GdRu2B2 (space group Fddd) by DFT (r2SCAN) => relative change in cell parameter a (%) for a relative volume change of 1% 0.24, percentage b-axis strain at 1% volumetric strain 0.33, Δc/c_0 in percent at a ΔV/V_0 of 1% 0.44
KSn2I5 (space group I4/mcm) by r2SCAN+rVV10 => relative change in cell parameter a (%) for a relative volume change of 1% 0.30, Δc/c_0 in percent at a ΔV/V_0 of 1% 0.40
MnCo4Ga5 (space group P4/mmm) by DFT (r2SCAN) => relative change in cell parameter a (%) for a relative volume change of 1% 0.35, Δc/c_0 in percent at a ΔV/V_0 of 1% 0.31
tetragonal lanthanum oxide fluoride (space group P4/nmm) by DFT (r2SCAN) => relative change in cell parameter a (%) for a relative volume change of 1% 0.32, Δc/c_0 in percent at a ΔV/V_0 of 1% 0.37
ScRuP (space group P-62m) by DFT (r2SCAN) => relative change in cell parameter a (%) for a relative volume change of 1% 0.32, Δc/c_0 in percent at a ΔV/V_0 of 1% 0.35
YGaSi (space group Imma) by DFT (r2SCAN) => relative change in cell parameter a (%) for a relative volume change of 1% 0.47, percentage b-axis strain at 1% volumetric strain 0.33, Δc/c_0 in percent at a ΔV/V_0 of 1% 0.20
ScTi2N2 (space group Immm) by DFT (r2SCAN) => relative change in cell parameter a (%) for a relative volume change of 1% 0.31, percentage b-axis strain at 1% volumetric strain 0.23, Δc/c_0 in percent at a ΔV/V_0 of 1% 0.46
SmZn12 (space group I4/mmm) by DFT (r2SCAN) => relative change in cell parameter a (%) for a relative volume change of 1% 0.31, Δc/c_0 in percent at a ΔV/V_0 of 1% 0.38
ZrTaO4 (space group P21/c) by DFT (r2SCAN) => relative change in cell parameter a (%) for a relative volume change of 1% 0.35, percentage b-axis strain at 1% volumetric strain 0.42, Δc/c_0 in percent at a ΔV/V_0 of 1% 0.27
ordered InAs0.5P0.5 (space group P-4m2) by r2SCAN+rVV10 => relative change in cell parameter a (%) for a relative volume change of 1% 0.34, Δc/c_0 in percent at a ΔV/V_0 of 1% 0.33
DyRh4B4 (space group P42/nmc) by DFT (r2SCAN) => relative change in cell parameter a (%) for a relative volume change of 1% 0.33, Δc/c_0 in percent at a ΔV/V_0 of 1% 0.34
C14 Laves phase SmRu2 by DFT (r2SCAN) => relative change in cell parameter a (%) for a relative volume change of 1% 0.31, Δc/c_0 in percent at a ΔV/V_0 of 1% 0.39
Pt5TlSi (space group P4/mmm) by DFT (r2SCAN) => relative change in cell parameter a (%) for a relative volume change of 1% 0.29, Δc/c_0 in percent at a ΔV/V_0 of 1% 0.42
Mg2Mn(PO4)2 (space group P21/c) by r2SCAN+U => relative change in cell parameter a (%) for a relative volume change of 1% 0.14, percentage b-axis strain at 1% volumetric strain 0.33, Δc/c_0 in percent at a ΔV/V_0 of 1% 0.28
BaGa(BO3)F2 (space group P63/m) by DFT (r2SCAN) => relative change in cell parameter a (%) for a relative volume change of 1% 0.19, Δc/c_0 in percent at a ΔV/V_0 of 1% 0.62
Sr10Al4Si6O (space group Immm) by DFT (r2SCAN) => relative change in cell parameter a (%) for a relative volume change of 1% 0.34, percentage b-axis strain at 1% volumetric strain 0.29, Δc/c_0 in percent at a ΔV/V_0 of 1% 0.37
NbIr (space group P4/mmm) by DFT (r2SCAN) => relative change in cell parameter a (%) for a relative volume change of 1% 0.37, Δc/c_0 in percent at a ΔV/V_0 of 1% 0.26
RuP2O7 (space group P-1) by DFT (r2SCAN) => relative change in cell parameter a (%) for a relative volume change of 1% 0.27, percentage b-axis strain at 1% volumetric strain 0.23, Δc/c_0 in percent at a ΔV/V_0 of 1% 0.29
Ti2Co3Si (space group P63/mmc) by DFT (r2SCAN) => relative change in cell parameter a (%) for a relative volume change of 1% 0.32, Δc/c_0 in percent at a ΔV/V_0 of 1% 0.35
CaAu2Ge2 (space group I4/mmm) by DFT (r2SCAN) => relative change in cell parameter a (%) for a relative volume change of 1% 0.42, Δc/c_0 in percent at a ΔV/V_0 of 1% 0.16
SrCa3Cu2O6 (space group Cm) by DFT (r2SCAN) => relative change in cell parameter a (%) for a relative volume change of 1% 0.25, percentage b-axis strain at 1% volumetric strain 0.26, Δc/c_0 in percent at a ΔV/V_0 of 1% 0.50
monoclinic zirconium(IV) molybdate (space group C2/c) by DFT (r2SCAN) => relative change in cell parameter a (%) for a relative volume change of 1% -0.03, percentage b-axis strain at 1% volumetric strain 0.74, Δc/c_0 in percent at a ΔV/V_0 of 1% 0.32
zirconium silicon telluride (ZrSiTe) (space group P4/nmm) by r2SCAN+rVV10 => relative change in cell parameter a (%) for a relative volume change of 1% 0.03, Δc/c_0 in percent at a ΔV/V_0 of 1% 0.95
chromium(V) fluoride (CrF5) (space group Pbcm) by r2SCAN+U+rVV10 => relative change in cell parameter a (%) for a relative volume change of 1% 0.48, percentage b-axis strain at 1% volumetric strain 0.42, Δc/c_0 in percent at a ΔV/V_0 of 1% 0.10